Computed values

Calculations on the added Al atom (originally bonded to 5 F) carrying 2 OiPr (the surface has 2 F fewer) on α-AlF3(01-12) with one added AlF3 unit (1.92 nm² cell) with r2SCAN+rVV10 yield an atoms-in-molecules (AIM) Bader charge of Al of 2.62 e, a sum of the Bader charges of the ligands of -1.62 e, an outward displacement of the Al atom of -0.06 Å, a shortest aluminum–surface bond length of 1.87 Å and a no. of Al-surface bonds left of 2.
With r²SCAN, we obtain for interstitial Al in ZrSiO4 (space group I41/amd) (remark: this charge state isn't settled) a Bader charge of the Al atom in charge state -1 of 2.56 e and a Bader charge of the Al atom in charge state -3 of 2.52 e.
With r2SCAN+rVV10, we obtain for a top Al atom (originally bonded to 3 F and 3 O) carrying 1 NH2 (the surface has 1 F fewer) on α-Al2O3(0001) slab with a fluorinated surface holding 10.2 F per nm² (restructured surface, 1.37 nm² supercell) (remark: the surface has many rebuilt forms, and lower ones may exist) an atoms-in-molecules (AIM) Bader charge of Al of 2.60 e, a sum of the Bader charges of the ligands of -0.78 e, an outward displacement of the Al atom of 0.04 Å, a shortest aluminum–surface bond length of 1.75 Å and a no. of Al-surface bonds left of 5.